Computed values

With LDA, we obtain for Ni1 Pt6 Ru1 (P4/mmm) an energy of formation of -0.01 eV per atom. With SevenNet-0 (machine-learned potential), we obtain for ordered NiBr₀.₅Cl₁.₅ (P1) (P1 site ordering, fraction of unlike pairs = 36%) (remark: doubtful: it includes the strain energy of another functional's geometry) an energy of formation of -0.45 eV per atom. With r²SCAN, we obtain for C4 Cr4 Lu1 (I4/m) an energy of formation of -0.16 eV per atom. With GGA-PBEsol, we obtain for Ta7Ag6 (R-3m) an energy of formation of 0.39 eV per atom.